Computed values

Compound	Symmetry	Method	Formation enthalpy [eV/atom]
Be3CuMnTi	R3m, No. 160	r2SCAN	-0.06
CdIn2P3Rb	Ama2, No. 40	r2SCAN	-0.39
Co2O3	R-3c	r2SCAN+U	-1.18
InLaTe2	R-3m, No. 166	r2SCAN+rVV10	-1.22